First-principles data

dissociative attachment process e + RuH<sub>2</sub>Cl<sub>2</sub> → H⁻ + RuHCl<sub>2</sub> in the gas phase
functional: r2SCAN-D4//ωB97X-D3(BJ)
remark: not checked against measurements
thermochemical threshold energy at 0 K: 1.86 eV

gas-phase ion-pair formation e⁻ + Te(vinyl) → Te⁻ + C2H3⁺ + e⁻
functional: r2SCAN-D4//ωB97X-D3(BJ)
remark: not checked against measurements
thermochemical threshold energy at 0 K: 9.40 eV

dissociative electron attachment to gas-phase AlF<sub>2</sub>(NH<sub>2</sub>) producing AlF<sub>2</sub>⁻ and NH<sub>2</sub>
functional: PBE0-D3(BJ)//ωB97X-D3(BJ)
remark: not checked against measurements
thermochemical threshold energy at 0 K: 2.51 eV

gas-phase dissociative electron attachment e⁻ + GeMeI3 → GeMeI2 + I⁻
functional: B2GP-PLYP-D3(BJ)//ωB97X-D3(BJ)
remark: not checked against measurements
thermochemical threshold energy at 0 K: -0.26 eV

the gas-phase dissociative electron attachment e⁻ + P(SH)2 → P(SH)⁻ + SH
functional: ωB97M-V//ωB97X-D3(BJ)
remark: not checked against measurements
thermochemical threshold energy at 0 K: 1.46 eV

dissociative (e,2e) reaction of gas-phase TiF<sub>2</sub>(OH) leading to neutral TiF(OH) and the F⁺ ion
functional: CCSD(T)//ωB97X-D3(BJ)
remark: not checked against measurements
thermochemical threshold energy at 0 K: 23.81 eV

electron-induced cleavage of a free W(OH)3 molecule into neutral W(OH)2, the OH⁺ fragment ion and 2 outgoing electrons
functional: B2GP-PLYP-D3(BJ)//ωB97X-D3(BJ)
remark: not checked against measurements; a ground state's spin is unsure
thermochemical threshold energy at 0 K: 17.13 eV

gas-phase ion-pair formation e⁻ + nBuNH2 → nPr⁻ + CH2NH2⁺ + e⁻, parent molecule: butylamine
functional: ωB97M-V//ωB97X-D3(BJ)
remark: not checked against measurements
thermochemical threshold energy at 0 K: 9.72 eV